1. amorphous Ga-Zn-O with Ga:Zn = 1:5, Zn atom (bonded to 4 O at 1.92 to 2.04 Å), quenched sample no. 2, free of defects: HSE06 on r2SCAN geometries (remark: such values missed their lab check; a learned potential made the glass) C_Q(⁶⁷Zn) 28.2 MHz
2. wurtzite AlN with Gd on 8.33% of the cation sites, (0001) film at -2% biaxial strain, one quasi-random Al44Gd4N48 cell, uniform polarization reversal through the layered hexagonal structure: r²SCAN (remark: not checked against measurements) energy barrier for polarization reversal 579.5 meV per formula unit, energy of the switched state relative to the initial state, with the dopant sites unchanged 0.8 meV per formula unit